Within DFT (PBEsol), antipolar Pbca HfO2:La (La on 12.5% of cation sites, compensating O vacancies on 3.12% of O sites), adjacent cation planes normal to b of the polar phase filled with dopant in turn (Hf28La4O62 supercell, zero stress) (remark: not checked against measurements) is found to have a shortest edge of the pseudocubic cell of 5.082 Å, a middle edge of the pseudocubic cell of 5.125 Å and a longest edge of the pseudocubic cell of 5.255 Å.
antipolar orthorhombic (Pbca) Hf0.5Zr0.5O2 with Tm on 18.8% of the cation sites and compensating vacancies on 4.69% of the O sites (stress-free, one quasi-random Hf13Zr13Tm6O61 cell) was studied in DFT (r2SCAN) (remark: not checked against measurements; a more distorted form of the stress-free antipolar phase is lower), where its shortest edge of the pseudocubic cell equals 5.107 Å, its middle edge of the pseudocubic cell equals 5.148 Å and its longest edge of the pseudocubic cell equals 5.228 Å.
monoclinic Hf0.25Zr0.75O2, space group P21/c, with Ti substituted on 6.25% of the cation sublattice (zero stress, one Zr23Hf7Ti2O64 special quasirandom structure (SQS)) was studied in DFT-LDA (remark: not checked against measurements), where its shortest edge of the pseudocubic cell equals 5.057 Å, its middle edge of the pseudocubic cell equals 5.153 Å and its longest edge of the pseudocubic cell equals 5.221 Å.
Within DFT-LDA, HfO2, tetragonal, S.G. P42/nmc, cation sites 3.12% La and 3.12% V (zero stress, one Hf30LaVO64 special quasirandom structure (SQS)) (remark: not checked against measurements; the tetragonal cell is distorted, and is tetragonal only on average) is found to have a shortest edge of the pseudocubic cell of 5.027 Å, a middle edge of the pseudocubic cell of 5.033 Å and a longest edge of the pseudocubic cell of 5.149 Å.
Within r²SCAN+rVV10, Hf0.5Zr0.5O2, tetragonal, S.G. P42/nmc, cation sites 3.12% Ca and 3.12% W (zero stress, one Hf15Zr15CaWO64 special quasirandom structure (SQS)) (remark: not checked against measurements) is found to have a shortest edge of the pseudocubic cell of 5.070 Å, a middle edge of the pseudocubic cell of 5.080 Å and a longest edge of the pseudocubic cell of 5.193 Å.
Within DFT-LDA, N-doped Pca2₁ HfO2 with N substituting on 3.12% of the anion sublattice and compensating O vacancies on 1.56% of O sites (lattice-matched to the (001) plane of the polar phase at -2% biaxial strain, in its own lowest-energy orientation, Hf32O61N2 supercell) (remark: not checked against measurements) is found to have a shortest edge of the pseudocubic cell of 4.880 Å, a middle edge of the pseudocubic cell of 5.075 Å and a longest edge of the pseudocubic cell of 5.202 Å.
HfO2, tetragonal, S.G. P42/nmc, cation sites 12.5% Y and 6.25% Mo (zero stress, one Hf26Y4Mo2O64 special quasirandom structure (SQS)) was studied in DFT (r2SCAN) (remark: not checked against measurements; the tetragonal cell is distorted, and is tetragonal only on average), where its shortest edge of the pseudocubic cell equals 5.093 Å, its middle edge of the pseudocubic cell equals 5.118 Å and its longest edge of the pseudocubic cell equals 5.213 Å.
antipolar orthorhombic ZrO2 (Pbca) with 6.25% of the cations replaced by Al and 3.12% of the anions by H (zero stress, one Zr30Al2O62H2 special quasirandom structure (SQS)) was studied in DFT-LDA (remark: not checked against measurements), where its shortest edge of the pseudocubic cell equals 4.968 Å, its middle edge of the pseudocubic cell equals 4.994 Å and its longest edge of the pseudocubic cell equals 5.177 Å.
Gd-substituted polar orthorhombic ZrO2 with Gd on 12.5% of cation sites and 3.12% of the O sites vacant to compensate it (epitaxial constraint: polar phase (111), biaxial strain +2%, orientation of lowest energy for this phase, 1 SQS, Zr28Gd4O62) was studied in r²SCAN+rVV10 (remark: not checked against measurements; the best-oriented polar phase is strongly distorted), where its shortest edge of the pseudocubic cell equals 5.157 Å, its middle edge of the pseudocubic cell equals 5.196 Å and its longest edge of the pseudocubic cell equals 5.328 Å.
calcium-doped HfO2, antipolar orthorhombic phase (Pbca), 6.25% of cation sites doped, 3.12% of oxygen sites vacant as compensation (epitaxial constraint: polar phase (001), biaxial strain -2%, orientation of lowest energy for this phase, 1 SQS, Hf30Ca2O62) was studied in DFT (r2SCAN) (remark: not checked against measurements), where its shortest edge of the pseudocubic cell equals 4.933 Å, its middle edge of the pseudocubic cell equals 5.152 Å and its longest edge of the pseudocubic cell equals 5.261 Å.
Within r²SCAN+rVV10, Y/V-codoped ZrO2 in the antipolar Pbca phase, 3.12 cation% Y and 3.12 cation% V (zero stress, one Zr30YVO64 special quasirandom structure (SQS)) (remark: not checked against measurements) is found to have a shortest edge of the pseudocubic cell of 5.029 Å, a middle edge of the pseudocubic cell of 5.084 Å and a longest edge of the pseudocubic cell of 5.257 Å.
Within DFT-LDA, Mg/W-codoped Hf0.5Zr0.5O2 in the antipolar Pbca phase, 3.12 cation% Mg and 3.12 cation% W (zero stress, one Hf15Zr15MgWO64 special quasirandom structure (SQS)) (remark: not checked against measurements) is found to have a shortest edge of the pseudocubic cell of 4.960 Å, a middle edge of the pseudocubic cell of 5.011 Å and a longest edge of the pseudocubic cell of 5.182 Å.
Zn-substituted polar orthorhombic ZrO2 with Zn on 3.12% of cation sites and 1.56% of the O sites vacant to compensate it (epitaxial constraint: polar phase (001), biaxial strain -2%, orientation of lowest energy for this phase, 1 SQS, Zr31ZnO63) was studied in DFT (r2SCAN) (remark: not checked against measurements), where its shortest edge of the pseudocubic cell equals 4.968 Å, its middle edge of the pseudocubic cell equals 5.174 Å and its longest edge of the pseudocubic cell equals 5.302 Å.
P42/nmc-phase Hf0.5Zr0.5O2 whose cation sites are 12.5% Gd and whose anion sites are 6.25% F (zero stress, one Hf14Zr14Gd4O60F4 special quasirandom structure (SQS)) was studied in DFT (r2SCAN) (remark: not checked against measurements), where its shortest edge of the pseudocubic cell equals 5.131 Å, its middle edge of the pseudocubic cell equals 5.144 Å and its longest edge of the pseudocubic cell equals 5.232 Å.
scandium-doped Hf0.5Zr0.5O2, antipolar orthorhombic phase (Pbca), 12.5% of cation sites doped, 3.12% of oxygen sites vacant as compensation (epitaxial constraint: polar phase (111), biaxial strain +2%, orientation of lowest energy for this phase, 1 SQS, Hf14Zr14Sc4O62) was studied in DFT (r2SCAN) (remark: not checked against measurements), where its shortest edge of the pseudocubic cell equals 5.081 Å, its middle edge of the pseudocubic cell equals 5.136 Å and its longest edge of the pseudocubic cell equals 5.259 Å.
Within r²SCAN+rVV10, ZrO2, orthorhombic Pbca, antipolar, V_O site fraction 1.56%, uncompensated (lattice-matched to the (111) plane of the polar phase at +2% biaxial strain, in its own lowest-energy orientation, Zr32O63 supercell) (remark: not checked against measurements) is found to have a shortest edge of the pseudocubic cell of 5.087 Å, a middle edge of the pseudocubic cell of 5.112 Å and a longest edge of the pseudocubic cell of 5.307 Å.
Eu-doped tetragonal (P42/nmc) Hf0.5Zr0.5O2 with Eu on 12.5% of cation sites and compensating vacancies on 3.12% of O sites (zero stress, one Hf14Zr14Eu4O62 special quasirandom structure (SQS)) was studied in DFT (r2SCAN) (remark: not checked against measurements; the tetragonal cell is distorted, and is tetragonal only on average; nearer to cubic than to tetragonal), where its shortest edge of the pseudocubic cell equals 5.141 Å, its middle edge of the pseudocubic cell equals 5.156 Å and its longest edge of the pseudocubic cell equals 5.159 Å.
Hf0.5Zr0.5O2 (monoclinic, P21/c) with an S anion-site fraction of 1.56% (zero stress, one Hf16Zr16O63S special quasirandom structure (SQS)) was studied in hybrid DFT (HSE06) (remark: not checked against measurements), where its shortest edge of the pseudocubic cell equals 5.143 Å, its middle edge of the pseudocubic cell equals 5.226 Å and its longest edge of the pseudocubic cell equals 5.281 Å.
erbium-doped Hf0.5Zr0.5O2, antipolar orthorhombic phase (Pbca), 6.25% of cation sites doped, 1.56% of oxygen sites vacant as compensation (epitaxial constraint: polar phase (001), biaxial strain -2%, orientation of lowest energy for this phase, 1 SQS, Hf15Zr15Er2O63) was studied in r²SCAN+rVV10 (remark: not checked against measurements), where its shortest edge of the pseudocubic cell equals 4.953 Å, its middle edge of the pseudocubic cell equals 5.155 Å and its longest edge of the pseudocubic cell equals 5.261 Å.
Within r²SCAN+rVV10, Al/Ta-codoped HfO2 in the antipolar Pbca phase, 6.25 cation% Al and 6.25 cation% Ta (epitaxial constraint: polar phase (001), biaxial strain -2%, orientation of lowest energy for this phase, 1 SQS, Hf28Al2Ta2O64) (remark: not checked against measurements) is found to have a shortest edge of the pseudocubic cell of 4.880 Å, a middle edge of the pseudocubic cell of 5.129 Å and a longest edge of the pseudocubic cell of 5.190 Å.
ZrO2 (polar orthorhombic, No. 29) doped with Y and Nb on 6.25% and 6.25% of the cation sites respectively (epitaxial constraint: polar phase (001), biaxial strain +2%, orientation of lowest energy for this phase, 1 SQS, Zr28Y2Nb2O64) was studied in r²SCAN+rVV10 (remark: not checked against measurements), where its shortest edge of the pseudocubic cell equals 5.011 Å, its middle edge of the pseudocubic cell equals 5.170 Å and its longest edge of the pseudocubic cell equals 5.381 Å.
Within r²SCAN+rVV10, antipolar orthorhombic (Pbca) Hf0.5Zr0.5O2 with Al on 3.12% of the cation sites, Sc on 3.12% of the cation sites and compensating vacancies on 1.56% of the O sites (stress-free, one quasi-random Hf15Zr15AlScO63 cell) (remark: not checked against measurements) is found to have a shortest edge of the pseudocubic cell of 5.005 Å, a middle edge of the pseudocubic cell of 5.063 Å and a longest edge of the pseudocubic cell of 5.223 Å.
yttrium-doped HfO2, antipolar orthorhombic phase (Pbca), 6.25% of cation sites doped, 1.56% of oxygen sites vacant as compensation (epitaxial constraint: polar phase (111), biaxial strain 0%, orientation of lowest energy for this phase, 1 SQS, Hf30Y2O63) was studied in DFT-LDA (remark: not checked against measurements), where its shortest edge of the pseudocubic cell equals 4.996 Å, its middle edge of the pseudocubic cell equals 5.024 Å and its longest edge of the pseudocubic cell equals 5.180 Å.
Within DFT (PBEsol), ZrO2 (polar orthorhombic, No. 29) doped with La and Ta on 6.25% and 6.25% of the cation sites respectively (epitaxial constraint: polar phase (001), biaxial strain 0%, orientation of lowest energy for this phase, 1 SQS, Zr28La2Ta2O64) (remark: not checked against measurements) is found to have a shortest edge of the pseudocubic cell of 5.086 Å, a middle edge of the pseudocubic cell of 5.104 Å and a longest edge of the pseudocubic cell of 5.276 Å.